Calculated properties

Formula, System, Functional, Remark, Result
polar orthorhombic Pca2_1 phase of ZrO2 with 12.5% of its cations replaced by Al plane by plane in adjacent planes normal to its a axis and 3.12% of its O sites vacant for charge compensation, "stress-free, Zr28Al4O62 cell, uniform polarization reversal through the tetragonal structure", HSE06 on r2SCAN+rVV10 geometries, not checked against measurements; the polar phase is strongly distorted; the reversed state isn't stable, barrier to reach the tetragonal phase 1.2 meV per formula unit
AlN (aluminum nitride), "defect pair of a Ti atom occupying an Al lattice site and a Zr atom occupying an Al lattice site, charge +1, spin 1/2, about Cs symmetry, nucleus: Al with 4 N at 1.86 to 1.90 Å, 3.23 Å from the atom with the most spin, mean of 2 alike", PBEsol on HSE06 geometries, the isotropic part lacks core polarization, isotropic ²⁷Al hyperfine coupling a 7.01 MHz; axial ²⁷Al hyperfine coupling b (A∥ = a + 2b) 1.00 MHz
gas-phase dissociative electron attachment e⁻ + YCl2(NEtMe) → YCl2 + NEtMe⁻, -, CCSD(T)//ωB97X-D3(BJ), not checked against measurements, thermochemical threshold energy at 0 K 3.26 eV
GaN(10-10) with coadsorbed OH (one on each surface Ga) and H (one on each surface N), "etch step *NH + HI(g) → I (on 1 Ga) + *NH-H (HI splitting its H-I bond), 0.99 nm² cell", r2SCAN+rVV10, -, "highest occupied level of the slab (before the step, relative to vacuum) -6.52 eV; lowest unoccupied level of the slab (before the step, relative to vacuum) -3.64 eV; highest occupied level of the slab (after the step, with any gaseous product gone, relative to vacuum) -6.65 eV; lowest unoccupied level of the slab (after the step, with any gaseous product gone, relative to vacuum) -4.03 eV"